With HSE06, we obtain for C on Si's site next to Si on C's site in 4H-SiC in P63mc (4H polytype, charge +1, spin 1/2, on the hexagonal site of C and the quasi-cubic site of Si, about Cs symmetry, nucleus: C with 3 C at 1.64 to 1.65 Å and 1 Si at 1.84 Å, part of the defect, 1.84 Å from the atom with the most spin) an A(¹³C) principal value (smallest in magnitude) of -3.81 MHz, a middle principal component of the carbon-13 HFC tensor (ordered by magnitude) of -5.89 MHz, a largest-magnitude principal value of the ¹³C hyperfine tensor of -6.31 MHz and a core-polarization correction to the ¹³C Fermi-contact hyperfine coupling of 0.38 MHz.